Compound & Method & Result \\
\hline
Si-site B at the junction of amorphous Ti$_{0.50}$Si$_{0.50}$ with Si (sample no. 14, layer 1, site no. 3, local environment: 4 Ti, 2 Si) & HSE06 + spin-orbit coupling & bulk-to-site segregation energy 0.44 eV; shift in the Schottky barrier for electrons 0.130 eV \\
S for Si in plane 1 (site 1, with 4 Si as neighbours) at a contact of amorphous Ti0.50Si0.50 on Si, sample 20 & r2SCAN (VASP, unrelaxed) & bulk-to-site segregation energy -0.79 eV; shift in the Schottky barrier for electrons -0.420 eV \\
Sb dopant occupying Si site 2 in layer 1 of an amorphous Ti$_{0.50}$(Si,Ge)0.50 contact to Si$_{0.5}$Ge$_{0.5}$ (2 Ge and 2 Si nearest neighbors, sample 11) & HSE06 + spin-orbit coupling & bulk-to-site segregation energy -1.12 eV; shift in the Schottky barrier for electrons -0.547 eV \\
a-Ti$_{0.50}$Si$_{0.50}$/Si contact with Si-site Al in the film (wide sample #3, site #20, neighbors 6 × Ti, 4 × Si) & HSE06 + spin-orbit coupling & bulk-to-site segregation energy -1.14 eV; shift in the Schottky barrier for electrons 0.008 eV \\
Al_Ge at the a-Ti$_{0.50}$(Si,Ge)0.50/Si$_{0.5}$Ge$_{0.5}$ interface (layer 1, site 2, neighbors: 3 Ti + 2 Ge + 1 Si, sample 10) & r2SCAN (VASP, relaxed) & bulk-to-site segregation energy -0.28 eV; shift in the Schottky barrier for electrons 0.088 eV; change in volume relative to the undoped structure -1.35 Å3 \\
As-for-Si substitution at plane 4, site 1 (4-fold coordinated by Si) in a-Ni$_{0.50}$Si$_{0.50}$-on-Si contact sample 1 & HSE06 + spin-orbit coupling & bulk-to-site segregation energy -0.56 eV; shift in the Schottky barrier for electrons -0.858 eV \\
substitutional As on Si site 3 (1 Ti, 3 Ge and 1 Si neighbors) in plane 2 of the amorphous Ti$_{0.33}$(Si,Ge)0.67/Si$_{0.5}$Ge$_{0.5}$ interface (sample 4) & HSE06 + spin-orbit coupling & bulk-to-site segregation energy -0.53 eV; shift in the Schottky barrier for electrons -0.287 eV \\
As-for-Si substitution at plane 4, site 1 (4-fold coordinated by Si) in a-Co$_{0.50}$Si$_{0.50}$-on-Si contact sample 1 & r2SCAN (VASP, unrelaxed, k points: 4) & bulk-to-site segregation energy -0.65 eV; shift in the Schottky barrier for electrons -0.570 eV \\
P for Si in plane 5 (site 1, with 4 Si as neighbours) at a contact of amorphous Ti0.33Si0.67 on Si, sample 1 & r2SCAN (VASP, unrelaxed, k points: 2) & bulk-to-site segregation energy -0.33 eV; shift in the Schottky barrier for electrons -1.014 eV \\
Si-site As at the junction of amorphous Ti$_{0.50}$Si$_{0.50}$ with Si (sample no. 10, layer 1, site no. 2, local environment: 2 Ti, 2 Si) & HSE06 (VASP, unrelaxed) & bulk-to-site segregation energy -0.87 eV; shift in the Schottky barrier for electrons -0.330 eV \\
Sb-for-Si substitution at plane 3, site 1 (4-fold coordinated by Si) in a-Ti$_{0.50}$Si$_{0.50}$-on-Si contact sample 17 & r2SCAN (VASP, unrelaxed) & bulk-to-site segregation energy -0.18 eV; shift in the Schottky barrier for electrons -0.525 eV \\
Sn-for-Si substitution at plane 4, site 3 (4-fold coordinated by Si) in a-Mo$_{0.33}$Si$_{0.67}$-on-Si contact sample 2 & HSE06 + spin-orbit coupling & bulk-to-site segregation energy 0.01 eV; shift in the Schottky barrier for electrons -0.025 eV \\
P dopant occupying Si site 3 in the film of an a-Ti$_{0.50}$(Si,Ge)0.50-on-Si$_{0.5}$Ge$_{0.5}$ contact (coordination 3 Ti + 1 Ge + 2 Si, sample 17) & r2SCAN (VASP, relaxed) & bulk-to-site segregation energy -0.92 eV; shift in the Schottky barrier for electrons -0.012 eV; change in volume relative to the undoped structure -2.34 Å3 \\
sample 3 of the a-Ti$_{0.50}$(Si,Ge)0.50/Si$_{0.5}$Ge$_{0.5}$ contact stack with B-for-Ge substitution in the amorphous layer (site 3, local environment: 5 Ti, 2 Ge) & HSE06 + spin-orbit coupling & bulk-to-site segregation energy -0.23 eV; shift in the Schottky barrier for electrons -0.05 eV \\
Sb-for-Si substitution at plane 2, site 4 (4-fold coordinated by Si) in a-Mo$_{0.33}$Si$_{0.67}$-on-Si contact sample 2 & HSE06 (our DFT code, unrelaxed, k points: 2, spin orbit: False) & bulk-to-site segregation energy -0.86 eV; shift in the Schottky barrier for electrons -0.509 eV \\
Si-site Se at the junction of amorphous Ti$_{0.50}$Si$_{0.50}$ with Si (sample no. 11, layer 1, site no. 3, local environment: 6 Ti, 2 Si) & r2SCAN (VASP, unrelaxed, k points: 4) & bulk-to-site segregation energy -1.88 eV; shift in the Schottky barrier for electrons -0.032 eV \\
Ga for Si in plane 2 (site 2, with 1 Ti, 2 Ge and 2 Si as neighbours) at a contact of amorphous Ti0.50(Si,Ge)0.50 on Si0.5Ge0.5, sample 2 & HSE06 (VASP, unrelaxed, k points: 2) & bulk-to-site segregation energy -0.95 eV; shift in the Schottky barrier for electrons 0.305 eV \\
Ga-for-Si substitution at plane 3, site 4 (4-fold coordinated by Si) in a-Ti$_{0.33}$Si$_{0.67}$-on-Si contact sample 2 & HSE06 + spin-orbit coupling & bulk-to-site segregation energy -0.86 eV; shift in the Schottky barrier for electrons 0.533 eV \\
Sn for Si in plane 1 (site 2, with 1 Ti and 4 Si as neighbours) at a contact of amorphous Ti0.50Si0.50 on Si, wide sample 9 & r2SCAN (VASP, unrelaxed, spin orbit: False) & bulk-to-site segregation energy 0.02 eV; shift in the Schottky barrier for electrons -0.011 eV \\
In for Si in plane 1 (site 1, with 3 Ti and 3 Si as neighbours) at a contact of amorphous Ti0.50Si0.50 on Si, sample 11 & r2SCAN (VASP, unrelaxed, k points: 4, spin orbit: False) & bulk-to-site segregation energy -1.46 eV; shift in the Schottky barrier for electrons 0.037 eV \\
S in a void of the film (site 1, with 4 Ti, 2 Ge and 1 Si as neighbours) at a contact of amorphous Ti0.62(Si,Ge)0.38 on Si0.5Ge0.5, sample 4 & HSE06 + spin-orbit coupling & bulk-to-site segregation energy -2.78 eV; shift in the Schottky barrier for electrons 0.059 eV \\
sample 10 of the contact of amorphous Ti$_{0.50}$(Si,Ge)0.50 on Si$_{0.5}$Ge$_{0.5}$ with Ge replaced by In at plane 5, site 3 (2 Ge and 2 Si neighbours) & r2SCAN (VASP, unrelaxed, k points: 4, spin orbit: False) & bulk-to-site segregation energy -0.41 eV; shift in the Schottky barrier for electrons 0.735 eV \\
Ga-for-Si substitution at plane 2, site 3 (4-fold coordinated by Si) in a-Ni$_{0.50}$Si$_{0.50}$-on-Si contact sample 4 & HSE06 (our DFT code, unrelaxed) & bulk-to-site segregation energy -0.21 eV; shift in the Schottky barrier for electrons 0.294 eV \\
Al-for-Si substitution at plane 3, site 4 (4-fold coordinated by Si) in a-Co$_{0.50}$Si$_{0.50}$-on-Si contact sample 3 & HSE06 + spin-orbit coupling & bulk-to-site segregation energy -0.51 eV; shift in the Schottky barrier for electrons 0.560 eV \\
P for Si in plane 4 (site 1, with 4 Si as neighbours) at a contact of amorphous Pt0.50Si0.50 on Si, sample 3 & r2SCAN (our DFT code, on VASP's structure, spin orbit: False) & bulk-to-site segregation energy -0.66 eV; shift in the Schottky barrier for electrons -0.907 eV \\
Se for Si in plane 5 (site 2, with 1 Ge and 3 Si as neighbours) at a contact of amorphous Ti0.50(Si,Ge)0.50 on Si0.5Ge0.5, sample 13 & r2SCAN (VASP, unrelaxed, k points: 4) & bulk-to-site segregation energy -0.65 eV; shift in the Schottky barrier for electrons -0.710 eV \\
interstitial As in the amorphous film of an a-Hf$_{0.50}$Si$_{0.50}$/Si contact (site 3, 1 Hf and 5 Si neighbors, sample 4) & HSE06 + spin-orbit coupling & bulk-to-site segregation energy -1.11 eV; shift in the Schottky barrier for electrons -0.164 eV \\
Si-site B at the junction of amorphous Hf$_{0.50}$Si$_{0.50}$ with Si (sample no. 3, layer 1, site no. 2, local environment: 3 Hf, 3 Si) & r2SCAN (VASP, unrelaxed, k points: 4, spin orbit: False) & bulk-to-site segregation energy -1.24 eV; shift in the Schottky barrier for electrons 0.054 eV \\
Sb for Si in plane 4 (site 1, with 4 Si as neighbours) at a contact of amorphous Pt0.50Si0.50 on Si, sample 1 & r2SCAN (our DFT code, on VASP's structure) & bulk-to-site segregation energy -0.63 eV; shift in the Schottky barrier for electrons -1.089 eV \\